We ran transition-state theory on HSE06-D3(BJ)//r2SCAN+rVV10 on the reaction O-H* + O-AlMe(OiPr)* → (O)2Al(OiPr)* + CH4 (later ligand exchange; following O-H* + AlMe2(OiPr) → O-AlMe(OiPr)* + CH4; the grafted Al is bonded to one O and one OH of the surface) on hydroxylated (0001) surface of α-Al2O3 with a bridging OH density of 15.3 nm⁻² (1.37 nm² slab cell) (remark: r2SCAN+rVV10 missed its lab check on barriers) and found that its log10[k(100 °C)/s⁻¹] is 0.3, its log10[k(200 °C)/s⁻¹] is 3.0, its log10[k(300 °C)/s⁻¹] is 4.8 and its log10[k(400 °C)/s⁻¹] is 6.0. When Zr2Ni2Sn in P4/mbm (r2SCAN structure) is calculated with HSE06 + Boltzmann transport with a constant mean free path (remark: the same calculation in r2SCAN missed its lab check; the mean Hall coefficient's sign depends on the scattering that is assumed; so anisotropic that a polycrystal's value can lie far from the mean), the ordinary low-field Hall coefficient RH for B ∥ a at 295 K (negative for electrons) is 1.28 ×10⁻¹⁰ m³/C, the low-field ordinary Hall coeff. (295 K, B ∥ c, n-type negative) is 9.06 ×10⁻¹⁰ m³/C and the ordinary RH at 295 K (low-field limit, directional average, negative if electron-like) is 3.87 ×10⁻¹⁰ m³/C. We ran rev-vdW-DF2//PBE0-D3(BJ) on the gas-phase reaction CH3CH(CH3)CHC(CH3)CH3 → Hdmpd + H2 (Hdmpd: 2,4-dimethyl-1,3-pentadiene) (remark: the same calculation in ωB97M-V missed its lab check on main-group barriers) and found that its single-step activation enthalpy at 298 K is 224.5 kJ/mol. We ran PBEsol + non-self-consistent spin-orbit coupling on rescaled r2SCAN geometries on a free-standing (100) nanofilm (thickness 0.96 nm) of Ir in Fm-3m (thickness 5 ML, temperature 300 K, current direction [001]) (remark: not checked against measurements) and found that its Sharvin conductance per width GSh/W at a Fermi-level offset of -0.2 eV is 20.3 G₀/nm, its Sharvin conductance per width GSh/W at a Fermi-level offset of -0.1 eV is 19.2 G₀/nm, its Sharvin conductance per width GSh/W at a Fermi-level offset of +0.1 eV is 18.9 G₀/nm and its Sharvin conductance per width GSh/W at a Fermi-level offset of +0.2 eV is 18.3 G₀/nm. When gaseous SnF2I (name: difluoroiodotin) is calculated with ωB97M-V//ωB97X-D3(BJ) (remark: not checked against measurements; probably a little low, as the bonds to iodine come out too short), the vertical electron affinity EA_v is 3.33 eV and the first VDE of the corresponding monoanion is 4.25 eV. When the gas-phase reaction InCl2(NHEt) → InCl2(NH2) + C2H4 is calculated with ωB97M-V, the absolute value of the TS imaginary frequency is 1183 1/cm, the length of the C-H bond being cleaved at the first-order saddle point is 1.725 Å, the length of the N-C bond being cleaved at the first-order saddle point is 1.576 Å and the interatomic distance between nitrogen and hydrogen in the transition state, for the bond that forms is 1.149 Å. We ran r2SCAN+rVV10 on t-phase Hf0.5Zr0.5O2 (space group P42/nmc) with 3.12 cation% La and 3.12 cation% Ta (0 GPa, Hf15Zr15LaTaO64 quasirandom supercell, single configuration) and found that its ECN(Ta) is 4.8, its mean bond length at Ta sites is 1.956 Å, its ECN(O) is 3.2 and its mean bond length at O sites is 2.142 Å. When the Ti–Mo pair (neutral atoms, isolated) (collision: head-on, energy: CM frame, electronic state: lowest found) is calculated with scalar-relativistic CCSD(T) (remark: not checked against measurements), the internuclear separation at closest approach for E = 1000 eV is 0.580 Å and the internuclear separation at closest approach for E = 3000 eV is 0.3992 Å.